Calculations on LaMnIrGe2 (I-4m2) with DFT (r2SCAN) yield a mean Bader charge (La) of 1.51 e, a mean Bader charge (Mn) of 0.65 e, a mean Bader charge (Ir) of -1.17 e and a mean Bader charge (Ge) of -0.50 e.
Calculations on Eu(BH4)3 (Fm-3c) with DFT (r2SCAN) yield a mean Bader charge (Eu) of 1.98 e, a mean Bader charge (B) of 1.80 e and a mean Bader charge (H) of -0.62 e.
With DFT (r2SCAN), we obtain for CaPd6Bi (P4/mmm) a mean Bader charge (Ca) of 1.33 e, a mean Bader charge (Pd) of -0.34 e and a mean Bader charge (Bi) of 0.74 e.
With r2SCAN+rVV10, we obtain for FrK2Ag3P2 (R-3m) a mean Bader charge (Fr) of 0.72 e, a mean Bader charge (K) of 0.77 e, a mean Bader charge (Ag) of -0.10 e and a mean Bader charge (P) of -0.99 e.
Calculations on Li6NIBr2 (C2/m) with DFT (r2SCAN) yield a mean Bader charge (Li) of 0.88 e, a mean Bader charge (N) of -2.49 e, a mean Bader charge (I) of -0.91 e and a mean Bader charge (Br) of -0.94 e.
Calculations on YInGe (Cmcm) with DFT (r2SCAN) yield a mean Bader charge (Y) of 1.60 e, a mean Bader charge (In) of -0.21 e and a mean Bader charge (Ge) of -1.39 e.
With r2SCAN+rVV10, we obtain for BaLaBi2S6 (P21/c) a mean Bader charge (Ba) of 1.50 e, a mean Bader charge (La) of 1.93 e, a mean Bader charge (Bi) of 1.32 e and a mean Bader charge (S) of -1.01 e.
Calculations on stillwellite-type lead borophosphate with DFT (r2SCAN) yield a mean Bader charge (Pb) of 1.59 e, a mean Bader charge (B) of 2.45 e, a mean Bader charge (P) of 3.87 e and a mean Bader charge (O) of -1.58 e.
Calculations on Sr2NiNbO6 (C2/m) with r2SCAN+U yield a mean Bader charge (Sr) of 1.64 e, a mean Bader charge (Ni) of 1.48 e, a mean Bader charge (Nb) of 2.78 e and a mean Bader charge (O) of -1.26 e.
Calculations on Rb2ThTe3 (C2/m) with r2SCAN+rVV10 yield a mean Bader charge (Rb) of 0.78 e, a mean Bader charge (Th) of 2.08 e and a mean Bader charge (Te) of -1.21 e.
With DFT (r2SCAN), we obtain for Li2MnPtO6 (C2) a mean Bader charge (Li) of 0.91 e, a mean Bader charge (Mn) of 2.00 e, a mean Bader charge (Pt) of 1.91 e and a mean Bader charge (O) of -0.96 e.
Calculations on RhAu2Zn2 (Cmmm) with DFT (r2SCAN) yield a mean Bader charge (Rh) of -0.51 e, a mean Bader charge (Au) of -0.31 e and a mean Bader charge (Zn) of 0.57 e.